Within transition-state theory on HSE06-D3(BJ)//r2SCAN+rVV10, the reaction [C5H8O2]H* + RuO4 → [C5H8O2]ORuO2(OH)* at a full inhibitor layer of pivalic acid (bound by tBuCOOH + NH2* → C5H9O2* + NH3; 3.4 per nm²) on amorphous Si3N4 with 4.3 NH2 and 4.3 NH per 100 Å² of surface (1.16 nm² cell, gas at 10 Pa) (remark: not checked against measurements; an unconfirmed saddle; its edge-sharing tetrahedra may be unusually reactive; its electronic state is in doubt; one patch of a glass that a learned potential made; the slab has a lower form; with estimated vibrations) is found to have a Arrhenius activation energy of the reaction from the adsorbed state (250 °C) of 1.01 eV and a log10 of the rate constant of the reaction from the adsorbed state in s⁻¹ (250 °C) of 2.4.

The reaction O-H* + Ru(EtCp)(NC4H4) → O-Ru(EtCp)* + pyrrole (Ru(EtCp)(NC4H4) = (ethylcyclopentadienyl)(pyrrolyl)ruthenium) on OH-terminated amorphous Ta2O5 (4.7 OH nm⁻²) (1.27 nm² cell, gas at 10 Pa) was studied in transition-state theory on r2SCAN+rVV10 (remark: this method missed its lab check on sticking probabilities; a lower path may exist; one patch of a glass that a learned potential made; the slab has a lower form), where its Arrhenius activation energy of the reaction from the adsorbed state (250 °C) equals 1.23 eV, its log10 of the prefactor of the reaction from the adsorbed state in s⁻¹ (250 °C) equals 13.0, its log10 of the rate constant of the reaction from the adsorbed state in s⁻¹ (250 °C) equals 1.2, its log10 of the reverse rate constant in s⁻¹ (250 °C) equals 9.5 and its log10 of the reaction probability per collision (250 °C) equals -1.0.

The reaction MoCl5 → MoCl4* + Cl* at a full inhibitor layer of acetylacetone (enol) (bound by Hacac → C5H7O2* + ½ H2; 3.3 per nm²), less one molecule per cell, on bare Mo(110) (1.54 nm² cell, gas at 10 Pa) was studied in transition-state theory on r2SCAN+rVV10 (remark: not checked against measurements; an unconfirmed saddle; with estimated vibrations), where its Arrhenius activation energy of the reaction from the adsorbed state (400 °C) equals 0.56 eV, its log10 of the prefactor of the reaction from the adsorbed state in s⁻¹ (400 °C) equals 13.2, its log10 of the rate constant of the reaction from the adsorbed state in s⁻¹ (400 °C) equals 9.0, its log10 of the reverse rate constant in s⁻¹ (400 °C) equals 12.7 and its log10 of the forward rate per site in s⁻¹, ignoring the reverse reaction (400 °C) equals 4.1.

The reaction Cl* + BuSH → SBu* + HCl (BuSH = butanethiol) on Cu(100), with half a layer of Cl in fourfold hollows (c(2×2)) (1.01 nm² cell, gas at 10 Pa) was studied in transition-state theory on rev-vdW-DF2//r2SCAN+rVV10 (remark: this method missed its lab check on sticking probabilities), where its Arrhenius activation energy of the reaction from the adsorbed state (250 °C) equals 1.09 eV, its log10 of the rate constant of the reaction from the adsorbed state in s⁻¹ (250 °C) equals 0.5, its log10 of the reverse rate constant in s⁻¹ (250 °C) equals 3.2 and its log10 of the reaction probability per collision (250 °C) equals -13.3.

Within transition-state theory on r2SCAN+rVV10, the reaction [C4H11O3Si]H* + HfCl4 → [C4H11O3Si]HfCl3* + HCl at a full inhibitor layer of butyltrihydroxysilane (bound by Si(nBu)(OH)3 → SiC4H11O3* + ½ H2; 5.4 per nm²) on bare W(110) (1.48 nm² cell, gas at 10 Pa) (remark: not checked against measurements; from a constrained structure, not a true saddle; with estimated vibrations) is found to have a Arrhenius activation energy of the reaction from the adsorbed state (250 °C) of 1.85 eV, a log10 of the prefactor of the reaction from the adsorbed state in s⁻¹ (250 °C) of 11.3, a log10 of the rate constant of the reaction from the adsorbed state in s⁻¹ (250 °C) of -6.6 and a log10 of the reaction probability per collision (250 °C) of -20.5.

Within transition-state theory on rev-vdW-DF2//r2SCAN+rVV10, the reaction Ru(tmm)(CO)3 → Ru(tmm)(CO)2* + CO* (Ru(tmm)(CO)3 = tricarbonyl(trimethylenemethane)ruthenium) at a full inhibitor layer of benzenethiol (bound by PhSH → C6H5S* + ½ H2; 2.8 per nm²), less one molecule per cell, on pristine TiN(100) (1.78 nm² cell, gas at 10 Pa) (remark: not checked against measurements; a spectator ligand has slipped on or left its metal; an unconfirmed saddle; its electronic state is in doubt; with estimated vibrations) is found to have a Arrhenius activation energy of the reaction from the adsorbed state (250 °C) of 1.49 eV, a log10 of the rate constant of the reaction from the adsorbed state in s⁻¹ (250 °C) of -1.3 and a log10 of the forward rate per site in s⁻¹, ignoring the reverse reaction (250 °C) of -8.0.

The reaction MoCl5 → MoCl4* + Cl* at a full inhibitor layer of (dimethylamino)trimethylsilane (bound by SiMe3(NMe2) → SiC5H14N* + ½ H2; 1.8 per nm²) on clean platinum (111) surface (1.67 nm² cell, gas at 10 Pa) was studied in transition-state theory on rev-vdW-DF2//r2SCAN+rVV10 (remark: not checked against measurements; an unconfirmed saddle; its electronic state is in doubt; the inhibitors move aside, over an unknown barrier; with estimated vibrations), where its Arrhenius activation energy of the reaction from the adsorbed state (400 °C) equals 0.24 eV, its log10 of the rate constant of the reaction from the adsorbed state in s⁻¹ (400 °C) equals 11.4, its log10 of the reverse rate constant in s⁻¹ (400 °C) equals 10.2 and its log10 of the forward rate per site in s⁻¹, ignoring the reverse reaction (400 °C) equals 4.1.

The reaction SiH3Cl → SiH3* + Cl* (opening one of the surface's Si-O bonds) on amorphous SiO2 dried to 1.4 free OH per nm², with strained Si atoms exposed (1.45 nm² cell, gas at 10 Pa) was studied in transition-state theory on ωB97M-V//r2SCAN+rVV10 (remark: r2SCAN+rVV10 missed its lab check on sticking probabilities; an unconfirmed saddle; one patch of a glass that a learned potential made; the slab has a lower form; with estimated vibrations), where its Arrhenius activation energy of the reaction from the adsorbed state (250 °C) equals 0.38 eV, its log10 of the rate constant of the reaction from the adsorbed state in s⁻¹ (250 °C) equals 8.3, its log10 of the reverse rate constant in s⁻¹ (250 °C) equals 1.2 and its log10 of the forward rate per site in s⁻¹, ignoring the reverse reaction (250 °C) equals 1.0.

The reaction Si-H* + HfCp2Me2 → Si-Hf(C5H5)2Me* + CH4 (HfCp2Me2 = bis(cyclopentadienyl)dimethylhafnium) on Si(100) (2×1) reconstructed surface with every dimer atom capped by one H (1.18 nm² cell, gas at 10 Pa) was studied in transition-state theory on ωB97M-V//r2SCAN+rVV10 (remark: r2SCAN+rVV10 missed its lab check on sticking probabilities), where its Arrhenius activation energy of the reaction from the adsorbed state (250 °C) equals 1.18 eV, its log10 of the rate constant of the reaction from the adsorbed state in s⁻¹ (250 °C) equals 0.0, its log10 of the reverse rate constant in s⁻¹ (250 °C) equals -7.7 and its log10 of the reaction probability per collision (250 °C) equals -11.9.

Within transition-state theory on r2SCAN+rVV10, the reaction Hf(OtBu)4 → C16H35HfO4* + H* (by C-H scission; Hf(OtBu)4 = tetrakis(tert-butoxo)hafnium) at a full inhibitor layer of butylphosphonic acid (bound by BuPO3H2 → PC4H10O3* + ½ H2; 5.7 per nm²), less one molecule per cell, on clean ruthenium (0001) surface (1.57 nm² cell, gas at 10 Pa) (remark: not checked against measurements; from a constrained structure, not a true saddle; the reference layer relaxed to a lower form; with estimated vibrations) is found to have a Arrhenius activation energy of the reaction from the adsorbed state (250 °C) of 3.64 eV, a log10 of the prefactor of the reaction from the adsorbed state in s⁻¹ (250 °C) of 11.4, a log10 of the rate constant of the reaction from the adsorbed state in s⁻¹ (250 °C) of -23.7 and a log10 of the reaction probability per collision (250 °C) of -37.1.

Within transition-state theory on r2SCAN+rVV10, the reaction [C2F3O2]* + HfCp(NMe2)3 → NMe2* + [C2F3O2]Hf(C5H5)(NMe2)2* (HfCp(NMe2)3 = (cyclopentadienyl)tris(dimethylamido)hafnium) at a full inhibitor layer of CF3COOH (bound by CF3COOH + OH* → C2O2F3* + H2O; 4.2 per nm²) on OH-terminated amorphous HfO2 (6.7 OH nm⁻²) (1.19 nm² cell, gas at 10 Pa) (remark: not checked against measurements; an unconfirmed saddle; one patch of a glass that a learned potential made; with estimated vibrations) is found to have a Arrhenius activation energy of the reaction from the adsorbed state (250 °C) of 1.27 eV, a log10 of the prefactor of the reaction from the adsorbed state in s⁻¹ (250 °C) of 10.6, a log10 of the rate constant of the reaction from the adsorbed state in s⁻¹ (250 °C) of -1.6, a log10 of the reverse rate constant in s⁻¹ (250 °C) of 5.1 and a log10 of the forward rate per site in s⁻¹, ignoring the reverse reaction (250 °C) of -10.5.

The reaction O-H* + HfCl4 → O-HfCl3* + HCl at a full inhibitor layer of acetylacetone (enol) (bound by Hacac + OH* → C5H7O2* + H2O; 3.0 per nm²), less one molecule per cell, on hydroxylated m-ZrO2(-111) with 4.5 bridging OH/nm² (1.33 nm² cell, gas at 10 Pa) was studied in transition-state theory on optB88-vdW//r2SCAN+rVV10 (remark: not checked against measurements; a lower path may exist; from a constrained structure, not a true saddle; the reference layer relaxed to a lower form; the top may be a constrained point on the way into the layer; with estimated vibrations), where its Arrhenius activation energy of the reaction from the adsorbed state (250 °C) equals 0.71 eV, its log10 of the rate constant of the reaction from the adsorbed state in s⁻¹ (250 °C) equals 6.7 and its log10 of the reaction probability per collision (250 °C) equals 0.0.

The reaction O-H* + Ru(EtCp)2 → O-Ru(EtCp)* + EtCpH (Ru(EtCp)2 = bis(ethylcyclopentadienyl)ruthenium) at a full inhibitor layer of (dimethylamino)trimethylsilane (bound by SiMe3(NMe2) + H* → SiC3H9* + C2H7N; 3.4 per nm²), less one molecule per cell, on OH-terminated amorphous InGaZnO4 (6.9 OH nm⁻²) (1.16 nm² cell, gas at 10 Pa) was studied in transition-state theory on optB88-vdW//r2SCAN+rVV10 (remark: not checked against measurements; one patch of a glass that a learned potential made; the slab has a lower form; with estimated vibrations), where its Arrhenius activation energy of the reaction from the adsorbed state (250 °C) equals 4.00 eV, its log10 of the rate constant of the reaction from the adsorbed state in s⁻¹ (250 °C) equals -25.8, its log10 of the reverse rate constant in s⁻¹ (250 °C) equals 0.9 and its log10 of the reaction probability per collision (250 °C) equals -35.4.

The reaction O-H* + MoCl5 → O-MoCl4* + HCl at a full inhibitor layer of trichloro(propyl)silane (bound by Si(nPr)Cl3 + H* → SiC3H7Cl2* + HCl; 2.7 per nm²), less one molecule per cell, on OH-terminated amorphous Al2O3 (7.2 OH nm⁻²) (1.11 nm² cell, gas at 10 Pa) was studied in transition-state theory on HSE06-D3(BJ)//r2SCAN+rVV10 (remark: not checked against measurements; one patch of a glass that a learned potential made; the slab has a lower form; with estimated vibrations), where its Arrhenius activation energy of the reaction from the adsorbed state (400 °C) equals 1.10 eV, its log10 of the rate constant of the reaction from the adsorbed state in s⁻¹ (400 °C) equals 4.9, its log10 of the reverse rate constant in s⁻¹ (400 °C) equals 8.4 and its log10 of the reaction probability per collision (400 °C) equals -1.9.

Within transition-state theory on HSE06-D3(BJ)//r2SCAN+rVV10, the reaction [C2H3O2]* + MoCl5 → Cl* + [C2H3O2]MoCl4* at a full inhibitor layer of acetic acid (bound by AcOH + OH* → C2H3O2* + H2O; 5.7 per nm²) on native cobalt oxide, modelled as wurtzite CoO(0001) with 5.7 bridging OH/nm² (1.40 nm² cell, gas at 10 Pa) (remark: not checked against measurements; from a constrained structure, not a true saddle; its electronic state is in doubt; the adsorbed precursor is ionized, so this holds only at about one per cell; with estimated vibrations) is found to have a Arrhenius activation energy of the reaction from the adsorbed state (400 °C) of 0.85 eV, a log10 of the rate constant of the reaction from the adsorbed state in s⁻¹ (400 °C) of 5.9 and a log10 of the forward rate per site in s⁻¹, ignoring the reverse reaction (400 °C) of -4.2.

Within transition-state theory on ωB97M-V//r2SCAN+rVV10, the reaction MoO2Cl* + H2 → MoHO2* + HCl on AlN(0001), with NH2 on three in four of the top Al atoms and NH3 on the rest, carrying the product of N-H* + MoO2Cl2 → N-MoO2Cl* + HCl (1.00 nm² cell, gas at 10 Pa) (remark: not checked against measurements; the polar slab has an unscreened field; the precursor's own reaction is doubtful; the reference surface relaxed to a lower form) is found to have a Arrhenius activation energy of the reaction from the adsorbed state (250 °C) of 1.76 eV, a log10 of the rate constant of the reaction from the adsorbed state in s⁻¹ (250 °C) of -7.7 and a log10 of the reaction probability per collision (250 °C) of -20.1.

The reaction O-H* + MoO2(acac)2 → O-MoO2(acac)* + Hacac (MoO2(acac)2 = bis(acetylacetonato)dioxomolybdenum) on OH-terminated amorphous TiO2 (4.1 OH nm⁻²) (1.46 nm² cell, gas at 10 Pa) was studied in transition-state theory on optB88-vdW//r2SCAN+rVV10 (remark: r2SCAN+rVV10 missed its lab check on sticking probabilities; a lower path may exist; a lower, reacted state exists; one patch of a glass that a learned potential made; the saddle may be that of another motion; with estimated vibrations), where its Arrhenius activation energy of the reaction from the adsorbed state (250 °C) equals 0.83 eV, its log10 of the rate constant of the reaction from the adsorbed state in s⁻¹ (250 °C) equals 4.9, its log10 of the reverse rate constant in s⁻¹ (250 °C) equals 5.1 and its log10 of the reaction probability per collision (250 °C) equals 0.0.